Computed values

With HSEsol, we obtain for caesium sulfate (Cs2SO4) (Pnma, orthorhombic) a highest Γ phonon frequency (with NAC) of 1198 cm^-1.
With vdW-DF-cx, we obtain for delta-titanium mononitride (remark: the same as without the splitting, since it is a metal in vdW-DF-cx) a highest Γ phonon frequency (with NAC) of 537 cm^-1.